crystal & symmetry & system & experiment & functional & remark & result \\
\hline
NbTaC2 & P4/mmm & (110) surface, 4.4 Å film & - & GGA-PBEsol & - & vacuum work function 3.44 eV \\
FeBr3 & R-3 & neutral Br interstitial, 32-atom cell & - & rev-vdW-DF2 & doubtful & net spin magnetization integrated over the cell 0.059 μB; largest single-site spin moment (m$_{max}$) 3.529 μB \\
Ti2Si3Ge & C2 & (100) surface, 8.5 Å film & - & PET-OMat-S (machine-learned potential) & - & E$_{surf}$ 1.62 J m⁻² \\
Al1 N3 Sc2 & Cmc2$_1$ & - & - & GGA-PBEsol & - & a 10.64 Å; unit-cell parameter b 6.134 Å; lattice parameter c 4.439 Å; ρ 3.643 g/cm3; average nearest-neighbor distance ⟨d$_{NN}$⟩ 1.964 Å; smallest interatomic separation 1.885 Å \\
tetragonal BaNi2As2 & I4/mmm & - & - & GGA-PBEsol & - & electronic density of states near the Fermi level (within about 0.2 eV) 0.752 states/eV per atom \\
α′-CoFe & - & - & a = 2.856 Å (wairauite), density 8.2 g/cm³ (wairauite) & GGA-PBE & - & a 2.845 Å; ρ 8.275 g/cm3; average nearest-neighbor distance ⟨d$_{NN}$⟩ 2.464 Å; mean separation ⟨d⟩ between iron and its 8 closest neighbors 2.464 Å \\
Bi1 Li2 Nb1 O6 & R3 & tungsten-on-bismuth substitution, 1 in 4 & - & GGA-PBEsol & - & theoretical widest DOS gap near the Fermi level E$_F$ 1.583 eV; theoretical energy gap between occupied and unoccupied states 0.000 eV \\
Ga4SbAs3 & P-43m & - & - & PET-OMat-S (machine-learned potential) & - & incompressibility 54 GPa \\
K1 La1 O3 Pd1 & C2/m & (1 0 0) surface plane, 6.5 Å film & - & MACE-MPA-0 (machine-learned potential) & - & E$_{surf}$ 0.52 J m⁻² \\
Al1 In3 N6 Sc2 & Cm & - & - & GGA-PBE & doubtful: it includes the strain energy of another functional's geometry & ΔH$_f$ -0.70 eV atom⁻¹ \\
Al4P2NAs & Pm & - & - & PET-OMat-S (machine-learned potential) & - & ΔH$_f$ -0.56 eV atom⁻¹ \\
Heusler TiRu2Al & Fm-3m & V substituting for Ti, 1 in 8 & - & GGA-PBEsol & - & a 6.016 Å; average distance from the impurity site to the 8 nearest atoms 2.573 Å; relative change in volume per atom -0.506 % \\